Computed values

AgCu2Sb (P3m1) by r²SCAN → electronic density of states near the Fermi level (within about 0.4 eV) 0.357 states/eV per atom
Ir₃WO₈ (R3̄, No. 148), +1.2% biaxial strain in the (0001) plane by WC → electronic density of states near the Fermi level (within about 0.4 eV) 0.303 states/eV per atom
PdAuMn₂ (Pmmm, No. 47) by r²SCAN → electronic density of states near the Fermi level (within about 0.4 eV) 0.419 states/eV per atom, maximum atom-resolved spin moment 4.131 μB
Hf3NbTi2C6 (C2/m), +1% biaxial strain in the (001) plane by RPBE → electronic density of states near the Fermi level (within about 0.4 eV) 0.204 states/eV per atom
TaVGe₄ (Pmc2₁, No. 26), -1% uniaxial strain along [001] by GGA-PBE → electronic density of states near the Fermi level (within about 0.4 eV) 0.579 states/eV per atom
Ru₂NbZrSi₂ (Pm, No. 6) by LDA → electronic density of states near the Fermi level (within about 0.4 eV) 0.629 states/eV per atom
ordered CoGe₀.₆₂₅Si₀.₃₇₅ (R3, No. 146), +4.5% shear strain between [0001] and [1-100] by GGA-PBE → electronic density of states near the Fermi level (within about 0.4 eV) 0.469 states/eV per atom, strain energy 6.325 meV atom⁻¹, shearing stress 3.755 GPa
Al₂FeLa₃O₉ (P4/mmm, No. 123) by LDA → electronic density of states near the Fermi level (within about 0.4 eV) 0.190 states/eV per atom, spin polarization ratio near the Fermi energy -59.93 %, maximum atom-resolved spin moment 2.143 μB